Simulation summary

Within r2SCAN+rVV10, a β-Ga₂O₃ film (C2/m phase, (100) orientation, free-standing, 6 cation layers) (planes indexed in a 12.2 × 3.0 × 5.8 Å lattice, (2×1) surface mesh, loading of 4 HF/35 Å² on each face) (remark: not checked against measurements; some molecules are loosely bound and turn easily; sensitive to the arrangement of H; the k-mesh can miss a band edge) is found to have an ionisation energy (mean of both faces) of 8.32 eV, an electron affinity (mean of both faces) of 5.19 eV and a calculated band gap (counting any surface states) of 3.13 eV.

a freestanding HfO₂ membrane with (100) faces and 5 cation layers, derived from the cubic Fm-3m polymorph (clean surface, symmetry-constrained) was studied in r2SCAN+rVV10 (remark: the same calculation in HSE06 missed its lab check; keeps its phase only while its symmetry is held; the k-mesh can miss a band edge), where its ionisation energy (from the bulk band edge, mean of both faces) equals 8.06 eV.

a free-standing (110) film of 6 cation layers cut from tetragonal (P42/nmc) Hf0.5Zr0.5O2 (indexed on a 3.6 × 3.6 × 5.2 Å cell, Hf and Zr in alternate planes, with 4 H2O taken up on each face per 26 Å² cell) was studied in r2SCAN+rVV10 (remark: the same calculation in HSE06 missed its lab check; some molecules are loosely bound and turn easily; sensitive to the arrangement of H; the k-mesh can miss a band edge), where its ionisation energy (from the bulk band edge, mean of both faces) equals 6.71 eV.

Within HSE06 on r2SCAN+rVV10 geometries, a vacuum-separated ZrO₂ (001) slab containing 8 cation layers and constructed from the monoclinic structure (space group P21/c) (bare slab, in-plane cell relaxed, areas from the unrelaxed cell) (remark: not checked against measurements; the k-mesh can miss a band edge) is found to have an ionisation energy (mean of both faces) of 8.45 eV, an electron affinity (mean of both faces) of 3.14 eV and a calculated band gap (counting any surface states) of 5.31 eV.

Within r2SCAN+rVV10, an unsupported (101) nanosheet comprising 6 cationic layers of t-Hf₀.₅Zr₀.₅O₂ (P42/nmc) (indexed on a 3.6 × 3.6 × 5.2 Å cell, Hf and Zr in alternate planes, bare, doped with 1 La for Hf and 1 interstitial H per 45 Å² cell, dopants in the outermost cation layer) (remark: not checked against measurements; the k-mesh can miss a band edge) is found to have an ionisation energy (face near the dopants) of 5.90 eV, an ionisation energy (far face) of 7.15 eV, an electron affinity (face near the dopants) of 1.57 eV, an electron affinity (far face) of 2.81 eV and a calculated band gap (counting any surface states) of 4.33 eV.

Within one-shot HSE06 on r2SCAN+rVV10 orbitals and geometries, a substrate-free GeO₂ film (tetragonal rutile, P42/mnm) with (100) orientation and 4 layers of cations (clean surface) (remark: not checked against measurements; the k-mesh can miss a band edge) is found to have an ionisation energy (mean of both faces) of 9.76 eV, an electron affinity (mean of both faces) of 5.60 eV and a calculated band gap (counting any surface states) of 4.16 eV.

Within one-shot HSE06 on r2SCAN+rVV10 orbitals and geometries, a free-standing (100) film of 6 cation layers cut from θ (C2/m) Al2O3 (indexed on a 11.8 × 2.9 × 5.6 Å cell, 2×1 cell, with 2 × (O replaced by 2 F) on each face per 33 Å² cell) (remark: not checked against measurements; the k-mesh can miss a band edge) is found to have an ionisation energy (mean of both faces) of 9.80 eV, an electron affinity (mean of both faces) of 3.27 eV and a calculated band gap (counting any surface states) of 6.53 eV.

a free-standing (101) film of 4 cation layers cut from anatase (I41/amd) TiO2 (bare) was studied in r2SCAN+rVV10 (remark: the same calculation in HSE06 missed its lab check; the k-mesh can miss a band edge), where its ionisation energy (from the bulk band edge, mean of both faces) equals 7.74 eV.

Within r2SCAN+rVV10, free-standing wz-GaN(112̄0) (bulk space group P6_3mc, thickness of 3 cation layers) (clean surface) (remark: not checked against measurements; the k-mesh can miss a band edge) is found to have an ionisation energy (mean of both faces) of 5.81 eV, an electron affinity (mean of both faces) of 4.24 eV and a calculated band gap (counting any surface states) of 1.57 eV.

a free-standing (100) film of 6 cation layers cut from rutile (P42/mnm) SnO2 (at +2% biaxial strain, bare) was studied in one-shot HSE06 on r2SCAN+rVV10 orbitals and geometries (remark: not checked against measurements; the k-mesh can miss a band edge), where its ionisation energy (mean of both faces) equals 9.08 eV.

Within r2SCAN+rVV10, a freestanding (111)-oriented cubic fluorite CeO₂ (Fm-3m) film 3 cation layers thick (clean surface) (remark: not checked against measurements; the k-mesh can miss a band edge) is found to have an ionisation energy (mean of both faces) of 6.59 eV, an electron affinity (mean of both faces) of 4.46 eV and a calculated band gap (counting any surface states) of 2.13 eV.

Within r2SCAN+rVV10, a freestanding MgO thin film with (110) surfaces and 3 cation layers derived from the Fm-3m rocksalt structure (clean surface) (remark: the same calculation in HSE06 missed its lab check; the k-mesh can miss a band edge) is found to have an ionisation energy (from the bulk band edge, mean of both faces) of 4.91 eV.

Within one-shot HSE06 on r2SCAN+rVV10 orbitals and geometries, a free-standing (0001) film of 6 cation layers cut from wurtzite (P63mc) AlN (2×2 cell, with 2 × (Cl⁻ added on the positive face and H⁺ added on the negative face) per 33 Å² cell) (remark: this method missed its lab check; sensitive to the arrangement of H; the k-mesh can miss a band edge) is found to have an ionisation energy (from the bulk band edge, polarization's positive face) of 6.82 eV and an ionisation energy (from the bulk band edge, polarization's negative face) of 7.91 eV.